When the gas-phase dissociation SiH2Ph⁺ → SiHPh + H⁺ is calculated with ωB97M-V//ωB97X-D3(BJ) (remark: not checked against measurements), the dissociation energy at 0 K is 9.45 eV.
When the gas-phase dissociation AcOnBu⁺ (rearranged) → CH3CH2CH2CHOC(O)CH3 + H⁺ (parent molecule: butyl acetate) is calculated with ωB97M-V//ωB97X-D3(BJ) (remark: not checked against measurements), the dissociation energy at 0 K is 8.69 eV.
We ran ωB97M-V//ωB97X-D3(BJ) on the gas-phase dissociation CH2(SiH3)2⁺ → CH2SiH3 + SiH3⁺ (parent molecule: 1,3-disilapropane) (remark: not checked against measurements) and found that its dissociation energy at 0 K is 1.82 eV.
When the gas-phase dissociation ZnCpMe⁺ (rearranged) → ZnCp⁺ + CH3 is calculated with ωB97M-V//ωB97X-D3(BJ) (remark: not checked against measurements), the dissociation energy at 0 K is 2.40 eV.
We ran ωB97M-V//ωB97X-D3(BJ) on the gas-phase reaction RuF2Cl⁻ → RuFCl⁻ + F (remark: not checked against measurements) and found that its dissociation energy at 0 K is 4.18 eV.
We ran ωB97M-V//ωB97X-D3(BJ) on loss of Cl⁻ from gaseous RhCl(PF3)2⁻ to give Rh(PF3)2 (remark: not checked against measurements) and found that its dissociation energy at 0 K is 2.66 eV.
When the gas-phase dissociation Zn(CH2SiMe3)Cl⁺ → ZnCl⁺ + CH2SiMe3 is calculated with ωB97M-V//ωB97X-D3(BJ) (remark: not checked against measurements), the dissociation energy at 0 K is 2.98 eV.
When the gas-phase dissociation MgH(NHMe)⁺ → Mg(NHMe)⁺ + H is calculated with ωB97M-V//ωB97X-D3(BJ) (remark: not checked against measurements), the dissociation energy at 0 K is 2.27 eV.
We ran ωB97M-V//ωB97X-D3(BJ) on the gas-phase dissociation SiF3(NEtMe)⁺ → SiF2(NEtMe)⁺ + F (remark: not checked against measurements) and found that its dissociation energy at 0 K is 5.13 eV.
When the gas-phase dissociation Rh(allyl)⁻ → Rh + allyl⁻ is calculated with ωB97M-V//ωB97X-D3(BJ) (remark: not checked against measurements; a ground state's spin is unsure; an atom's spin-orbit lowering may be too small; more diffuse functions might bind the anion more), the dissociation energy at 0 K is 2.67 eV.
When the gas-phase dissociation SiEt(NMe2)3⁺ → SiEt(NMe2)2 + NMe2⁺ is calculated with ωB97M-V//ωB97X-D3(BJ) (remark: not checked against measurements; a ground state's spin is unsure; the ion is taken intact, though it has a lower isomer), the dissociation energy at 0 K is 5.82 eV.
We ran ωB97M-V//ωB97X-D3(BJ) on the gas-phase dissociation CClI2⁺ → CClI⁺ + I (remark: not checked against measurements) and found that its dissociation energy at 0 K is 2.66 eV.
We ran ωB97M-V//ωB97X-D3(BJ) on the gas-phase dissociation TaCl5(NMe3)⁺ (in loosely held pieces) → TaCl5 + NMe3⁺ (remark: not checked against measurements) and found that its dissociation energy at 0 K is 0.41 eV.
When the gas-phase dissociation SO2H2⁻ → S(O)H2⁻ (as loosely held pieces) + O is calculated with ωB97M-V//ωB97X-D3(BJ) (remark: not checked against measurements; the ion is at best metastable; a dipole-bound anion wouldn't show in this basis), the dissociation energy at 0 K is 3.39 eV.
When the gas-phase dissociation H3PO4⁻ → PO(OH)2 + OH⁻ (parent molecule: phosphoric acid) is calculated with ωB97M-V//ωB97X-D3(BJ) (remark: not checked against measurements; the ion is at best metastable), the dissociation energy at 0 K is 3.33 eV.
We ran ωB97M-V//ωB97X-D3(BJ) on the gas-phase dissociation ZrCp(OH)⁺ → Zr(OH)⁺ + Cp (remark: not checked against measurements) and found that its dissociation energy at 0 K is 5.05 eV.
We ran ωB97M-V//ωB97X-D3(BJ) on the gas-phase dissociation Mo(PhEt)(CO)3⁺ → Mo(PhEt)(CO)2⁺ + CO (PhEt: ethylbenzene) (remark: not checked against measurements; far from the other functionals) and found that its dissociation energy at 0 K is 1.73 eV.
We ran ωB97M-V//ωB97X-D3(BJ) on the Os + Br⁺ dissociation channel of gas-phase OsBr⁺ (remark: not checked against measurements; includes a large, rough spin-orbit shift) and found that its dissociation energy at 0 K is 6.13 eV.
When the gas-phase fragmentation of SnF2Br2⁺ to Br⁺ and neutral SnF2Br is calculated with ωB97M-V//ωB97X-D3(BJ) (remark: not checked against measurements), the dissociation energy at 0 K is 3.52 eV.
When H2O⁺ formation by elimination of neutral GaH3 from gas-phase GaH3(OH2)⁺ is calculated with ωB97M-V//ωB97X-D3(BJ) (remark: not checked against measurements), the dissociation energy at 0 K is 3.72 eV.
When the reaction BeBr⁻(g) → Be(g) + Br⁻(g) is calculated with ωB97M-V//ωB97X-D3(BJ) (remark: not checked against measurements), the dissociation energy at 0 K is 1.12 eV.
When bond cleavage in isolated SiH(OH)2⁻ giving SiH(OH) + OH⁻ is calculated with ωB97M-V//ωB97X-D3(BJ) (remark: not checked against measurements), the dissociation energy at 0 K is 3.30 eV.
When the gas-phase dissociation FSO3H⁻ (in loosely held pieces) → HOSFO⁻ (as loosely held pieces) + O (parent molecule: fluorosulfonic acid) is calculated with ωB97M-V//ωB97X-D3(BJ) (remark: not checked against measurements), the dissociation energy at 0 K is 4.30 eV.
We ran ωB97M-V//ωB97X-D3(BJ) on the gas-phase dissociation SiCl(OMe)2⁻ → Si(OMe)2 + Cl⁻ (remark: not checked against measurements) and found that its dissociation energy at 0 K is 1.18 eV.